## tetragonal ScPt₂In (P4/mmm, No. 123)
DFT (LDA) results
calculated band gap: 0.00 eV

## rhombohedral SrCdAsI (R3̄m, No. 166), freestanding sheet, 2L
r2SCAN+D3(BJ) results
VBM depth below vacuum: 5.75 eV

## SnGe2 (Imma), (110) surface, 9.9 Å film, hydrogen-capped
PET-OMat-S (machine-learned potential) results
E_surf with the bulk solid and H₂ molecules as reference states: 0.304 J m-2

## vacancy-ordered double perovskite cesium tellurium chloride (Fm3̄m, No. 225), neutral missing Cl atom (v_Cl), supercell size: 36 atoms
DFT-r2SCAN results
total spin moment ms of the cell: 0.998 μ_B
highest spin moment of any atom: 0.374 μ_B

## monoclinic Rb₂TeBrCl₃I₂ (Cm, No. 8)
DFT-r2SCAN results
mean nearest-neighbor distance dNN(Br): 2.721 Å
mean nearest-neighbor distance dNN(Cl): 2.557 Å

## tetragonal La₄SnPb₃O₄ (I4mm, No. 107)
rev-vdW-DF2 results
formation energy referenced to the P4/nmm phases of LaSnO and LaPbO: 1.730 meV/atom

## Pd2AgSn (P4/mmm)
DFT-PBEsol results
average DOS within approximately ±0.4 eV of the Fermi level: 0.481 states/eV per atom

## orthorhombic KInS (Cmcm, No. 63), As on the S site (As_S), 1/12 substitution
MACE-MPA-0+D3(BJ) (machine-learned potential) results
substitution energy E_sub: 2.12 eV

## rhombohedral InGa₃N₂As₂(112̄0) surface (R3m, No. 160), 3.6 Å thick film
HSE12s+SOC results
VBM depth below vacuum: 5.91 eV

## monoclinic MgBi₂O₄(010) surface (C2/m, No. 12), 8.4 Å thick film
DFT-HSE06 results
calculated band gap: 3.21 eV

## monoclinic BaCaB₄F₁₆ (C2/m, No. 12)
r2SCAN+rVV10 results
volume: 11.4 Å³/atom

## HfTiSe4 (P2/m)
r2SCAN+D3(BJ) results
unit-cell edge length a: 6.112 Å
b: 3.653 Å
c lattice constant: 6.328 Å

## tetragonal La₃Rh₂C₂N₃ (I4/mmm, No. 139), O on the C site (O_C), 1/10 substitution
DFT-PBEsol results
substitution energy E_sub: -0.18 eV

## As2SSe2 (R-3m), sheet, 3 layers
DFT (LDA) results
CBM depth below vacuum: 4.86 eV

## Sn₃S₄Se₂, neutral Se-on-Sn antisite (Se_Sn) (next to 5 S and 1 Se) in a sheet, 27-site supercell, all Δμ = 0 relative to the elemental phases
rSCAN results
remark: doubtful: it includes the strain energy of another functional's geometry
ΔEf: 2.55 eV

## RuB (P63/mmc), (10-10) surface, 12.3 Å film
vdW-DF-C09 results
remark: doubtful: it includes the strain energy of another functional's geometry
surface formation energy: 2.74 J m-2